[r2SCAN on HSE06 geometries] monoclinic ZrO2, N–La complex (N_O–La_Zr), charge +3, spin 1/2, on the O site with 3 Zr at a mean 2.09 Å, about C1 symmetry, nucleus: Zr with 7 O at 2.04 to 2.44 Å, 3.41 Å from the atom with the most spin (remark: the isotropic part lacks core polarization; in a test radical the isotropic part was over 25% off the all-electron value): b(⁹¹Zr) (axial hf coupling, A∥ = a + 2b) = -1.69 MHz